Calculated properties

When Sr2CdAu (Amm2) is calculated with PBEsol, the density of electronic states g(E) within roughly 0.2 eV on either side of the Fermi level is 0.679 states/eV per atom, the mean Fermi velocity ⟨vF⟩ is 4.267 10⁵ m/s, the Voigt–Reuss–Hill shear modulus is 12.76 GPa, the Young's modulus (Voigt–Reuss–Hill average) is 33.91 GPa, the Drude plasma energy ħω_p averaged over directions is 3.783 eV and the directionally averaged resistivity–mean free path product is 20.00 10⁻¹⁶ Ω m². We ran PBEsol+SOC on cobalt nickel zinc germanide (CoNiZnGe) (I-4m2) and found that its density of electronic states g(E) within roughly 0.2 eV on either side of the Fermi level is 0.590 states/eV per atom. When the Ni-Au-In compound Ni2AuIn (P4/mmm) (fixed Pd2AuIn cell) is calculated with AM05, the density of electronic states g(E) within roughly 0.2 eV on either side of the Fermi level is 0.479 states/eV per atom and the max. atomic spin moment ms is 0.000 μ_B. When ruthenium rhodium phosphide (RuRhP) (F-43m) is calculated with r²SCAN, the density of electronic states g(E) within roughly 0.2 eV on either side of the Fermi level is 0.929 states/eV per atom, the mean Fermi velocity ⟨vF⟩ is 4.816 10⁵ m/s, the Drude plasma energy ħω_p averaged over directions is 7.465 eV and the directionally averaged resistivity–mean free path product is 5.756 10⁻¹⁶ Ω m². We ran OFR2 on TaTi2C (P63/mmc) (on the lattice of TaMo2C) and found that its density of electronic states g(E) within roughly 0.2 eV on either side of the Fermi level is 0.854 states/eV per atom. We ran vdW-DF-cx on Ti3S4Se2 (Cm) and found that its density of electronic states g(E) within roughly 0.2 eV on either side of the Fermi level is 0.206 states/eV per atom. When the Mg-Y-Al compound Mg3Y4Al (P4/mmm) is calculated with r²SCAN, the density of electronic states g(E) within roughly 0.2 eV on either side of the Fermi level is 0.865 states/eV per atom. We ran HSE06 on Nb4Co3Ir (I4/mmm) (-3% uniaxial strain along [110]) and found that its density of electronic states g(E) within roughly 0.2 eV on either side of the Fermi level is 0.755 states/eV per atom, its strain energy per atom is 3.702 meV/atom and its uniaxial tensile stress (negative in compression) is -2.869 GPa. When the Rh-Zn-Sn compound RhZnSn (F-43m) is calculated with rev-vdW-DF2, the density of electronic states g(E) within roughly 0.2 eV on either side of the Fermi level is 0.513 states/eV per atom and the mean Fermi velocity ⟨vF⟩ is 8.203 10⁵ m/s. When the Sr-Zn compound SrZn3 (R-3m) is calculated with r2SCAN+D4, the density of electronic states g(E) within roughly 0.2 eV on either side of the Fermi level is 0.446 states/eV per atom and the mean Fermi velocity ⟨vF⟩ is 7.099 10⁵ m/s. When titanium nickel arsenide (TiNi2As2) (P-3m1) is calculated with PBEsol, the density of electronic states g(E) within roughly 0.2 eV on either side of the Fermi level is 0.899 states/eV per atom, the Drude plasma energy ħω_p averaged over directions is 4.884 eV, the ab-plane unscreened plasma frequency is 4.753 eV, the ħω_p,c is 5.135 eV, the directionally averaged resistivity–mean free path product is 8.087 10⁻¹⁶ Ω m² and the ρ0λ within the basal plane is 8.409 10⁻¹⁶ Ω m². We ran vdW-DF3-opt2 on zirconium indium nitride (Zr2InN) (P6_3/mmc) ((11-20) biaxial strain, ε = +1%) and found that its density of electronic states g(E) within roughly 0.2 eV on either side of the Fermi level is 0.419 states/eV per atom. When the Ru-Ni-Pd-Al compound Ru4NiPdAl4 (Amm2) is calculated with HSE06, the density of electronic states g(E) within roughly 0.2 eV on either side of the Fermi level is 0.675 states/eV per atom. We ran HSE06 on magnesium indium nitride (Mg6In2N) (Fm-3m) and found that its density of electronic states g(E) within roughly 0.2 eV on either side of the Fermi level is 0.397 states/eV per atom. When the Cr-Mo-Ir compound CrMoIr8 (P4/m) is calculated with r2SCAN+rVV10, the density of electronic states g(E) within roughly 0.2 eV on either side of the Fermi level is 0.771 states/eV per atom, the near-EF spin polarization is 10.16 % and the max. atomic spin moment ms is 2.504 μ_B. When the Hf-Ir-Au compound Hf4IrAu (P4/mmm) is calculated with HSE06, the density of electronic states g(E) within roughly 0.2 eV on either side of the Fermi level is 0.338 states/eV per atom, the Voigt–Reuss–Hill shear modulus is 70.54 GPa, the Young's modulus (Voigt–Reuss–Hill average) is 183.3 GPa, the C11 is 243.1 GPa, the C12 is 98.52 GPa and the C13 is 122.7 GPa. When RuW3CN3 (P-6m2) (fixed NbW3CN3 cell) is calculated with SCAN, the density of electronic states g(E) within roughly 0.2 eV on either side of the Fermi level is 0.564 states/eV per atom. When TiTaHfAl5 (P4/mmm) is calculated with PBEsol, the density of electronic states g(E) within roughly 0.2 eV on either side of the Fermi level is 0.399 states/eV per atom, the Voigt–Reuss–Hill shear modulus is 84.00 GPa, the Young's modulus (Voigt–Reuss–Hill average) is 205.2 GPa, the C11 is 198.2 GPa, the C12 is 114.0 GPa and the C13 is 63.39 GPa. When Cu3AuAl4 (P4/mmm) (on the lattice of Rh3AuAl4) is calculated with WC, the density of electronic states g(E) within roughly 0.2 eV on either side of the Fermi level is 0.293 states/eV per atom. We ran r²SCAN on SnGe3 (R-3m) and found that its density of electronic states g(E) within roughly 0.2 eV on either side of the Fermi level is 0.031 states/eV per atom. When Ti4Cu3Hg (I4/mmm) is calculated with PBEsol+SOC, the density of electronic states g(E) within roughly 0.2 eV on either side of the Fermi level is 1.206 states/eV per atom. When the Ta-Pd-Zn compound TaPd6Zn (P4/mmm) is calculated with SCAN, the density of electronic states g(E) within roughly 0.2 eV on either side of the Fermi level is 0.416 states/eV per atom. We ran r2SCAN+rVV10 on YMoPb (P4/nmm) and found that its density of electronic states g(E) within roughly 0.2 eV on either side of the Fermi level is 1.001 states/eV per atom. When the Nb-Au-Pd compound NbAuPd (Cmme) is calculated with PBEsol (remark: doubtful: it relaxed to a cell whose proportions differ from the given one's by over 8%), the density of electronic states g(E) within roughly 0.2 eV on either side of the Fermi level is 0.657 states/eV per atom, the Voigt–Reuss–Hill shear modulus is 46.55 GPa, the Young's modulus (Voigt–Reuss–Hill average) is 129.4 GPa, the Hill-averaged Poisson ratio is 0.390, the isotropic aggregate VP is 4.366 km/s and the transverse elastic wave velocity in the polycrystal is 1.857 km/s. When ε-Cu3Sn (Pmmn) ((001) biaxial strain, ε = -0.8%) is calculated with optB86b-vdW, the density of electronic states g(E) within roughly 0.2 eV on either side of the Fermi level is 0.264 states/eV per atom. We ran PBEsol on the W-Pt-Cu compound WPtCu (P4/nmm) ((110) biaxial strain, ε = +1%) and found that its density of electronic states g(E) within roughly 0.2 eV on either side of the Fermi level is 0.451 states/eV per atom, its strain energy per atom is 2.278 meV/atom and its ⟨σ∥⟩ (tension positive) is 2.536 GPa. When rutile-type CrO2 is calculated with PBEsol (remark: not the ground state), the density of electronic states g(E) within roughly 0.2 eV on either side of the Fermi level is 0.717 states/eV per atom and the max. atomic spin moment ms is 1.476 μ_B. When the Ta-Ni-Ti compound TaNiTi2 (P4/mmm) is calculated with HSE06, the density of electronic states g(E) within roughly 0.2 eV on either side of the Fermi level is 0.505 states/eV per atom and the mean Fermi velocity ⟨vF⟩ is 3.433 10⁵ m/s. We ran LDA+SOC on the Zr-Au compound Zr3Au (P4/mmm) and found that its density of electronic states g(E) within roughly 0.2 eV on either side of the Fermi level is 0.756 states/eV per atom and its mean Fermi velocity ⟨vF⟩ is 2.788 10⁵ m/s. We ran HSE06 on the Mo-Ir-Al compound MoIr2Al (P4/mmm) and found that its density of electronic states g(E) within roughly 0.2 eV on either side of the Fermi level is 0.186 states/eV per atom and its mean Fermi velocity ⟨vF⟩ is 10.37 10⁵ m/s. When niobium oxide (NbO) (Pm-3m) (at a pressure of 7.5 GPa) is calculated with WC, the density of electronic states g(E) within roughly 0.2 eV on either side of the Fermi level is 0.378 states/eV per atom. We ran PBEsol on the Y-Cd-Ga compound YCdGa (P6_3mc) (at a pressure of 4 GPa) and found that its density of electronic states g(E) within roughly 0.2 eV on either side of the Fermi level is 0.172 states/eV per atom.